compound & symmetry & case & method & result \\
\hline
C & Fd-3m & interstitial Cu & DD-RSH-CAM & distance from the Cu atom to its nearest neighbour, C (charge +1) 1.72 Å; distance from the Cu atom to its nearest neighbour, C (charge 0) 1.67 Å; distance from the Cu atom to its nearest neighbour, C (charge -2) 1.71 Å \\
4H-SiC & - & Cu incorporated on the Si sublattice (CuSi), substitutional site 2b, coordination number 4 with C ligands, mean bond length at the site 1.89 Å & hybrid DFT (HSE06) & distance from the Cu atom to its nearest neighbour, C (charge +1) 2.00 Å; displacement of the Cu atom from the lattice site (charge +1) 0.01 Å; distance from the Cu atom to its nearest neighbour, C (charge 0) 2.01 Å; displacement of the Cu atom from the lattice site (charge 0) 0.01 Å; distance from the Cu atom to its nearest neighbour, C (charge -1) 1.98 Å; displacement of the Cu atom from the lattice site (charge -1) 0.06 Å \\